Calculated properties

Calculations on double perovskite TiLa<sub>2</sub>MgO<sub>6</sub>(010) (11.1 Å thick) with PBEsol yield an average distance from each atom to its closest neighbor of 2.024 Å, a slab thickness d between the centres of the outermost atoms of 10.25 Å and a closest atom–atom distance of 1.827 Å.

With r2SCAN, we obtain for ZnMg<sub>2</sub>O<sub>3</sub>(11-20) [P-3m1] (4.5 Å thick) an E<sub>vac</sub> − E<sub>VBM</sub> of 4.43 eV.

With MACE-MPA-0+D3(BJ) (machine-learned potential), we obtain for a free-standing 2D crystal of 1T-SnSSe (3-layer) a cleavage energy of 0.38 J m⁻².

Calculations on Na2TaNbO6 [R3] with SevenNet-l3i5+D3(BJ) (machine-learned potential) yield a Θ<sub>D</sub> (elastic) of 447.4 K.

Calculations on TiHfO<sub>4</sub>(100) [Pmma] (7.8 Å thick) with PBE yield an E<sub>vac</sub> − E<sub>VBM</sub> of 6.55 eV.

Calculations on the (110) surface of RuIr [P4/mmm] (11.4 Å film) with PBEsol yield an average distance from each atom to its closest neighbor of 2.610 Å, a slab thickness d between the centres of the outermost atoms of 9.350 Å and a closest atom–atom distance of 2.582 Å.

With PBEsol, we obtain for the point defect Hf<sub>V</sub> in V<sub>2</sub>Ta [I4<sub>1</sub>/amd] (-1.5% equibiaxial strain parallel to (001), Hf doping level 6.25%) an a-axis lattice constant of 4.908 Å, a c-axis length of 7.326 Å, an average of the 6 shortest interatomic distances from the doping site of 2.594 Å and a volume change per atom of 1.497 %.

With LDA (VWN), we obtain for the point defect Sb<sub>Se</sub> (site 2 of 8) in Hf<sub>5</sub>S<sub>2</sub>Se<sub>8</sub> [P3m1] (Sb doping level: 12.5%) (remark: doubtful) a net spin magnetic moment per cell of 0.000 Bohr magnetons and a maximum atom-resolved spin moment of 0.000 Bohr magnetons.